formula & symmetry & case & method & remark & result \\
\hline
Pb2F2ClBr & P4mm & under uniaxial strain of +3% in the [100] direction & GW (G₀W₀@PBE) & - & calculated energy band gap 4.24 eV \\
lanthanum iron aluminum oxide La2FeAlO6 & P4/mmm & - & DFT-r2SCAN & doubtful: it includes the strain energy of another functional's geometry & ΔEf -3.15 eV atom⁻¹ \\